Calculated properties

At the DFT (r2SCAN) level, ordered Lu6Zr5Ge0.5Si0.5O21 in #1 shows a density of 6.72 g/cm³, an energy above competing phases of 95 meV/atom and a cohesive energy of 7.20 eV/atom.

At the DFT (r2SCAN) level, CaMg2 in #194 shows a density of 1.74 g/cm³, an energy above competing phases of -54 meV/atom, a cohesive energy of 1.97 eV/atom and a states at Fermi level of 0.57 per eV per atom.